Calculated properties

Calculations on the reaction Mo((CH3)3CN)2(N(CH3)2)2* → Mo(CH3C(CH2)(CH3)N)((CH3)3CN)(N(CH3)2)2* + H* on Mo(321) precovered with 3.0 N(CH3)2 per nm² (1.67 nm² cell) with r2SCAN+rVV10//rev-vdW-DF2 (remark: the same calculation in rev-vdW-DF2 missed its lab check on clean surfaces' barriers; the program warned about an electronic state; an adsorbed state may be short-lived; the top lies below the separated reactants or products) yield a forward barrier Ea,fwd, referenced to the adsorbed reactant of -0.09 eV.

Calculations on the bond-breaking step CH3CH2OH* → CH2CH2OH* + H* on fluorine-precovered rhodium (111), 9.9 F nm⁻² (1.01 nm² cell) with RPBE//rev-vdW-DF2 yield a forward barrier Ea,fwd, referenced to the adsorbed reactant of 1.46 eV, a transition-state energy relative to the separately adsorbed products of 0.31 eV and an ETS(covered) − ETS(clean), both relative to the gas phase of -0.28 eV.

Calculations on the surface reaction Al(CH3)2BrCl* → Al(CH3)2Cl* + Br* on aluminum-terminated D023-ZrAl3(110) with rev-vdW-DF2 (remark: this method missed its lab check; DFT didn't follow the whole path) yield a forward barrier Ea,fwd, referenced to the adsorbed reactant of 0.44 eV.

With r2SCAN+rVV10//rev-vdW-DF2, we obtain for the reaction CoCp(CO)2* → Co(cyclo[CCHCHCHCH])(CO)2* + H* on Si-terminated CoSi2(111) precovered with 6.1 I per nm² (1.49 nm² cell) (remark: the same calculation in rev-vdW-DF2 missed its lab check on clean surfaces' barriers; the layer rearranges into a higher form than its reference, and a lower one may exist; the search may have missed a lower arrangement of the layer) a forward barrier Ea,fwd, referenced to the adsorbed reactant of 1.62 eV and a transition-state energy relative to the gas-phase reactant of 1.03 eV.

With r2SCAN+rVV10//rev-vdW-DF2, we obtain for the reaction Al(CH3)3* → Al(CH3)2* + CH3* on Al-terminated RuAl(100) precovered with 2.5 Me-amd per nm² (1.61 nm² cell, Me-amd: N,N'-dimethylacetamidinate) (remark: the same calculation in rev-vdW-DF2 missed its lab check on clean surfaces' barriers; the layer rearranges into a higher form than its reference, and a lower one may exist) a forward barrier Ea,fwd, referenced to the adsorbed reactant of 1.16 eV and a transition-state energy relative to the separately adsorbed products of 0.94 eV.

Calculations on the reaction Al(iPr-amd)Cl* → AlCl* + iPr-amd* on Al-terminated Ni2Al3(10-11) (iPr-amd: N,N'-diisopropylacetamidinate) with RPBE//rev-vdW-DF2 yield a forward barrier Ea,fwd, referenced to the adsorbed reactant of 0.90 eV.

With optB88-vdW//rev-vdW-DF2, we obtain for the surface reaction IrF3_ads → IrF2_ads + F_ads on single-crystal Ir(100) (remark: the same calculation in rev-vdW-DF2 missed its lab check; further bonds break past the saddle) a forward barrier Ea,fwd, referenced to the adsorbed reactant of 0.38 eV.

With rev-vdW-DF2, we obtain for CH3C(C)NCCHN* → CH3C(C)NC* + HCN* on the Al/Co-terminated CoAl(110) surface with 14.3 preadsorbed Al atoms/nm² (0.91 nm² cell) (remark: this method missed its lab check on clean surfaces' barriers; an adsorbed state may be short-lived; the barrier may be too high, as the path starts above the reactants' lowest state; the surface itself rearranges; the barrier may be too low, as DFT didn't follow the whole path) a forward barrier Ea,fwd, referenced to the adsorbed reactant of 1.85 eV.

Calculations on the decomposition of surface-bound SiF3CH3 to surface-bound CH3 and SiF3 on silicon-terminated Mo5Si3(110) with r2SCAN+rVV10//rev-vdW-DF2 (remark: the same calculation in rev-vdW-DF2 missed its lab check) yield a forward barrier Ea,fwd, referenced to the adsorbed reactant of 1.75 eV and a transition-state energy relative to the gas-phase reactant of 1.40 eV.

Calculations on the reaction Ru(CH2CHCHCH2)(CO)3* → Ru(CH2CHCHCH)(CO)3* + H* on Ru(0001) precovered with 10.1 O per nm² (1.59 nm² cell) with rev-vdW-DF2 (remark: this method missed its lab check on clean surfaces' barriers; a ligand is bound by another atom than usual) yield a forward barrier Ea,fwd, referenced to the adsorbed reactant of 1.01 eV.

Calculations on the reaction CH2NH* → CHNH* + H* on Al-terminated NiAl(100) with rev-vdW-DF2 (remark: this method missed its lab check) yield a forward barrier Ea,fwd, referenced to the adsorbed reactant of 0.78 eV and a transition-state energy relative to the gas-phase reactant of -2.06 eV.

With rev-vdW-DF2, we obtain for the reaction MeCpH* → (MeCp)* + H* on Hf/N-terminated HfN(100) (MeCpH: 1-methylcyclopentadiene) (remark: this method missed its lab check) a forward barrier Ea,fwd, referenced to the adsorbed reactant of 0.65 eV and a transition-state energy relative to the gas-phase reactant of -1.01 eV.